First-principles data

B25 C6 N25 in Pm
functional: HSE
magnetization M: 0.00 μ_B/atom

As1 Ga2 Sb1 in Pmc2_1
functional: the study of doping limits (r²SCAN, against HSE06's band edges)
p-type doping limit above the VBM: -1.08 eV
EC − EF at the n-type doping limit: -0.44 eV

RbTaTeO6 in P4122
functional: HSE
E_form: -2.00 eV/atom

zinc-blende magnesium telluride, Sb on the Te site
functional: the study of a defect (r²SCAN+rVV10, against HSE06's band edges)
defect formation enthalpy at mid-gap EF under the growth conditions most favourable to the defect: 0.86 eV

Hf11 N15 (001) in C2/m
functional: r²SCAN
γ_surf: 1.20 J m-2

Bi7 Mo1 N8 O32 in Cm
functional: r²SCAN+rVV10
theoretical density: 5.92 g/cm^3
cohesive energy Ec: 3.95 eV/atom

S1 Se7 Zn8 in F-43m
functional: r²SCAN
E_form: -0.86 eV/atom

Ag1 Au2 Li1 O6 Ti2 in C2/m
functional: r²SCAN
compression modulus: 129 GPa

NaAlO2 in Cm, (010) surface
functional: r²SCAN
γ_surf: 1.29 J m-2

Ag3 H2 I3 Si1 in P2_1/m, carriers: holes
functional: HSE06 with spin-orbit coupling where it matters, averaged at 300 K, over all directions
average effective mass of holes with the HSE06 hybrid functional: 0.81 m₀

radium nitrate (001) in Pnma
functional: r²SCAN+rVV10
γ_surf: 0.27 J m-2

Au2 N3 Ta2 Ti2 in R-3m
functional: r²SCAN
volume per atom: 12.6 Å^3/atom

Ca3 Cr2 O7 Sr2 (103) in Immm
functional: r²SCAN
γ_surf: 1.24 J m-2

Ba1 Ga2 Se4 in Cccm
functional: the study of doping limits (r²SCAN, against HSE06's band edges)
p-type doping limit above the VBM: 0.11 eV
EC − EF at the n-type doping limit: -0.06 eV

anti-bixbyite trizinc dinitride
functional: HSE
volume per atom: 11.6 Å^3/atom

Al1 As1 B1 Bi1 O6 in P2_1
functional: r²SCAN
high-frequency dielectric constant ε∞ (r2SCAN): 3.40

Ga4 S20 Sn3 Ta3 in P1
functional: r²SCAN
E_form: -0.68 eV/atom

In1 La3 N4 Th2 (11-22) in P6_3/mmc
functional: r²SCAN
γ_surf: 1.02 J m-2

Ag2ZnAlF7 weberite
functional: HSE
calculated smallest direct band-gap energy Eg,dir: 3.92 eV

CsTbBr4 in P-1
functional: HSE
remark: 4f levels left out
calculated smallest direct band-gap energy Eg,dir: 4.94 eV

La3ZnAlSeS6 in P63
functional: r²SCAN+rVV10
G: 29 GPa
elastic modulus (E): 75 GPa

Bi1 Pb2 Te4 (0001) in R-3m
functional: r²SCAN+rVV10
work function: 5.62 eV

Be1 Cu2 Mg3 (111) in Fd-3m
functional: r²SCAN
γ_surf: 1.20 J m-2

Ag1 Al1 Mg1 Te3 in C222_1
functional: r²SCAN+rVV10
volume per atom: 31.3 Å^3/atom

cubic palladium diselenide
functional: r²SCAN
compression modulus: 91 GPa

Ge1 O6 Si2 in C2/c
functional: r²SCAN+rVV10
volume per atom: 13.4 Å^3/atom

BaSc4OsIrIn in Cmcm, no spin
functional: r²SCAN+rVV10
E_form: -0.56 eV/atom

CsPt3Ga4 in R-3m
functional: r²SCAN+rVV10
magnetization M: 0.00 μ_B/atom

Bi14 O24 Ru1 in I-4
functional: r²SCAN
remark: the magnetic order is undecided
highest magnetic moment on any atom: 0.77 μ_B
magnetic polarization J: 0.03 T
energetic preference for ferromagnetism over the lowest-lying alternative ordering: 0.0 meV per magnetic atom

C2 O2 Ti3 in R-3m
functional: r²SCAN
E_form: -1.88 eV/atom

In4Al5As9 in I-4m2
functional: r²SCAN
E_form: -0.51 eV/atom

TaOI2 in Pmmn
functional: HSE
calculated bandgap energy: 1.77 eV